Pb7Sn3 (space group C2/m, no. 12) / HSEsol / density of states within about 0.2 eV of the Fermi energy 0.439 states/eV per atom